DFT results

Within PBE0-D3(BJ)/SMD//B3LYP-D4, the aqueous cleavage of the Si-N bond of Si(OSi(OH)3)(OH)2-NHSiH3 (a cluster model of nitride with silica on it) by water (helped by NH3) (with 3 extra explicit water molecules and 1 M etchant, via an associative route) (remark: this method missed its lab check; in ωB97M-V/SMD it lies below a neighboring minimum, so is no barrier from that side) is found to have a Gibbs energy of the third transition state relative to the separated reactants (Si-N breaks, 25 °C) of 18.4 kJ/mol.

Within ωB97M-V/SMD//B3LYP-D4, the aqueous cleavage of the Si-N bond of Si(NH2)2(OH)-NHSiH3 (a cluster model of silicon nitride) by OH⁻ (4 further explicit waters, etchant at 1 mol/L, associative path) (remark: this method missed its lab check; in ωB97M-V/SMD it lies below a neighboring minimum, so is no barrier from that side) is found to have a Gibbs energy of the third transition state relative to the separated reactants (H transfer, 25 °C) of 46.6 kJ/mol, a Gibbs energy of the fourth transition state relative to the separated reactants (H transfer, 25 °C) of 41.5 kJ/mol and a Gibbs energy of the fifth transition state relative to the separated reactants (H transfer, 25 °C) of 26.7 kJ/mol.

Within PBE0-D3(BJ)/SMD//B3LYP-D4, the aqueous cleavage of the Si-Si bond of Si(SiH3)2F-SiH3 (a cluster model of silicon) by water (helped by NH3) (3 further explicit waters, etchant at 1 mol/L, associative path) (remark: this method missed its lab check; in ωB97M-V/SMD it lies below a neighboring minimum, so is no barrier from that side) is found to have a Gibbs energy of the third transition state relative to the separated reactants (H transfer, 25 °C) of 41.5 kJ/mol.